r2SCAN+U gives Ag5Cr2F12 in C2/m an average volume per atom of 14.3 A^3/atom.

r2SCAN+rVV10 gives Cs₃Ce₂YS₆ in C2/m, no. 12 a mh* (∥ b) of 40 m_0 and a hole effective mass along [100] of 40 m_0.

r2SCAN+rVV10 predicts that Ba₃N₂ in P3̄m1, no. 164 has a ρλ figure of merit along the worst transport axis of 337 ×10⁻¹⁶ Ω m² and a transport spin polarization of -52 %.

r²SCAN predicts that the 189Os nuclear gamma resonance (NGR) spectrum of BiFe₂OsO₈ in Cmmm, no. 65 has an osmium isomer shift δIS (rel. to Ir-189 source) of -0.62 mm/s.

r2SCAN shifted to the HSE06 gap gives RbSb₂(PO₄)(SO₄)₂ in P1̄, no. 2 a refractive index in the long-wavelength limit of 1.75, an electronic contribution to the dielectric constant of 3.05, a refractive index at 589 nm of 1.77, a Δn (long-wavelength limit) of 0.075, an optical anisotropy Δn (589 nm) of 0.082 and an Abbe number of 40.

r2SCAN+U predicts that In₂Nb₆VCl₁₈ in R3̄, no. 148 has a Nb–Cl nearest-neighbor distance of 2.45 Å, a V–Cl nearest-neighbor distance of 2.56 Å and an In–Cl nearest-neighbor distance of 3.42 Å.

r²SCAN predicts that Nd₃BeCrS₇ in P6₃, no. 173 (remark: 4f levels left out; 4f moments left out) has a dE_g/dP of -48.9 meV/GPa, a theoretical bandgap volume deformation potential αV of 3.01 eV, a theoretical derivative of the smallest direct gap with respect to ln V of 3.05 eV, a log-log slope of magnetic moment versus volume of 0.19 and a bulk modulus B of 61.5 GPa.

r²SCAN gives Mg₁₂PdIn₃ in P4/mmm, no. 123 a Pd 4d partial density of states at the Fermi level per eV per Pd atom of 0.12, an In 5s partial density of states at the Fermi level per eV per In atom of 0.057 and an In 5p partial density of states at the Fermi level per eV per In atom of 0.68.

r2SCAN + spin-orbit coupling predicts that CsRhP₂S₇ in C2, no. 5 has a spin splitting ΔEVB of 84 meV and a conduction-band spin splitting of 0.00 meV.

r2SCAN+rVV10 gives BaSrCuGe in R3m, no. 160 (remark: metallic, and in good metals electrons carry most of the heat) a r²SCAN Wiedemann-Franz electronic thermal conductivity κel at 300 K of 13 W/(m·K), a bulk modulus divided by modulus of rigidity of 2.33, a longitudinal wave speed cL of 2.72 km s⁻¹, a transverse elastic wave velocity vt of 1.42 km s⁻¹, an average sound velocity of 1.59 km s⁻¹, a T_Debye of 145 K and a κL,min of 0.29 W/(m·K).

r²SCAN predicts that Sc₄RuIr₃ in I4/mmm, no. 139 (remark: metallic, and in good metals electrons carry most of the heat) has an electron thermal conductivity ke at 300 K (WF law) of 230 W/(m·K), a bulk modulus divided by modulus of rigidity of 2.03, a longitudinal wave speed cL of 5.17 km s⁻¹, a transverse elastic wave velocity vt of 2.82 km s⁻¹, an average sound velocity of 3.14 km s⁻¹, a T_Debye of 368 K and a κL,min of 0.93 W/(m·K).

Experimentally, Na2Se2O7 (phase not stated) has a formation enthalpy of -1319.2 kJ/mol (single crystal, 298.15 K, from enthalpy of dissolution in water, solution calorimetry). r²SCAN predicts that Na2Se2O7 in P-1 has a formation energy of -1.16 eV atom⁻¹.

r²SCAN predicts that Zr₂NiN in Cmcm, no. 63 has a Zr 4d electron count per atom (filled states) of 2.8, a centroid of the occupied Zr 4d PDOS (EF = 0) of -2.76 eV, a Ni 3d electron count per atom (filled states) of 8.8, a centroid of the occupied Ni 3d PDOS (EF = 0) of -2.00 eV, a N 2p electron count per atom (filled states) of 4.1 and a centroid of the occupied N 2p PDOS (EF = 0) of -4.98 eV.

r2SCAN+rVV10 predicts that YSbTe in P4/nmm (remark: metallic, and in good metals electrons carry most of the heat) has a bulk modulus divided by modulus of rigidity of 2.05, a longitudinal wave speed cL of 4.06 km s⁻¹, a transverse elastic wave velocity vt of 2.21 km s⁻¹, an average sound velocity of 2.46 km s⁻¹, a T_Debye of 242 K and a κL,min of 0.51 W/(m·K).

HSE06 predicts that Rb₃AuH₆ in I4/mmm, no. 139 has a theoretical Eg of 2.30 eV.

r²SCAN gives Ca₂GaSi in Amm2, no. 38 an optical absorption per unit volume of a small spherical particle in water between 400 and 700 nm of 15 μm²/μm³ and an optical absorption per unit volume of a small spherical particle in water between 700 and 1350 nm of 5.4 μm²/μm³.

r²SCAN predicts that La₈Ir₃PtAu₄ in R3̄m, no. 166 has a mean La Bader volume of 22.6 Å³, a mean Ir Bader volume of 32.4 Å³, a mean Pt Bader volume of 32.6 Å³ and a mean Au Bader volume of 34.9 Å³.

r2SCAN+U+rVV10 predicts that RbKNiBr4 in P21/m has an energy above the hull (EAH) of 52 meV atom⁻¹ and a calculated density of 3.67 g cm⁻³.

r²SCAN predicts that PdAgAl₂ in P4/mmm, no. 123 has a ρλ figure of merit along the worst transport axis of 13.0 ×10⁻¹⁶ Ω m².

r²SCAN gives Ca₂La₄Ti₅O₁₈ in R3̄m, no. 166 an energy separation between the two highest valence bands of 0.00 eV.

r²SCAN predicts that WNiIr₂ in I4/mmm, no. 139 has a W 5d partial density of states at the Fermi level per eV per W atom of 0.43, a Ni 3d partial density of states at the Fermi level per eV per Ni atom of 1.18 and an Ir 5d partial density of states at the Fermi level per eV per Ir atom of 0.72.

r²SCAN predicts that Nb₄Ga₂CN in P3̄m1, no. 164 has an ε″ (interband, 3 eV) of 19 and an ε″ (interband, 5 eV) of 12.

r²SCAN predicts that LiBaPt₂Sn₂ in P3̄m1, no. 164 has a Ba NQCC (absolute value) of 52.0 MHz, a highest NQR transition frequency for Ba of 26.0 MHz, an electric field gradient Vzz at Sn of 9.53 ×10²¹ V/m² and an asymmetry parameter of the electric field gradient at Sn of 0.00.

r²SCAN predicts that dolerophanite (Cu₂O(SO₄)) has a me* (DOS) of 12 m_0, an effective DOS Nc (T = 300 K) of 1.1e+21 cm⁻³, a separation between the lowest conduction band and the next one of the same spin of 0.03 eV, a mh of 27 m_0, a density-of-states mass md* for holes of 18 m_0 and a 300 K effective density of valence-band states NV of 2e+21 cm⁻³.

r²SCAN gives TbTaO4 in C2/c a modulus of rigidity of 77.6 GPa, a Young modulus of 202 GPa, a ν of 0.30, a calculated density of 9.04 g cm⁻³, a bulk modulus B of 164 GPa and an elastic anisotropy (universal index) of 0.29.

r²SCAN predicts that La₂Ir₂Sn in Immm, no. 71 has a density of states at the Fermi energy including spin-orbit interaction of 0.70 per eV per atom.

r2SCAN+rVV10 predicts that Rb₂AgAu₃I₈ in C2/c, no. 15 has a second-order elastic constant C44 of 9.2 GPa, a second-order elastic constant C55 of 5.1 GPa, a second-order elastic constant C66 of 10.3 GPa, a second-order elastic constant C15 of 0.9 GPa, a second-order elastic constant C25 of -1.3 GPa and a second-order elastic constant C35 of -0.4 GPa.

r²SCAN predicts that Hf₈CN₄ in R3̄m, no. 166 has a second-order elastic constant C11 of 383 GPa, a second-order elastic constant C12 of 121 GPa, a second-order elastic constant C13 of 119 GPa, a second-order elastic constant C33 of 363 GPa, a second-order elastic constant C44 of 77.1 GPa and a second-order elastic constant C14 of 14.9 GPa.

r²SCAN gives Sr₂Mg₄AlSn₃ in P4̄m2, no. 115 a CIE L* of 75, a CIE 1976 a* coordinate of -3, a b* coordinate in CIELAB colour space of -6 and a CIELAB chroma C* of 7.

r²SCAN predicts that KCoVS₃ in P2₁/m, no. 11 has a S 3p electron count per atom (filled states) of 4.8 and a centroid of the occupied S 3p PDOS (EF = 0) of -3.58 eV.

r2SCAN+rVV10 shifted to the HSE06 gap gives NaLi₂PuBr₆ in R3, no. 146 an ordinary refractive index at 589 nm of 1.78 and a RI at 589 nm (along c) of 1.77.

r2SCAN+U gives FeP₄O₁₂ in Pnma, no. 62 a Fe 3d electron count per atom (filled states) of 5.5, an iron 3d band centre (filled states only, valence band top at zero) of -5.66 eV, a P 3p electron count per atom (filled states) of 1.1, a phosphorus 3p band centre (filled states only, valence band top at zero) of -5.72 eV, an O 2p electron count per atom (filled states) of 5.0 and an oxygen 2p band centre (filled states only, valence band top at zero) of -2.88 eV.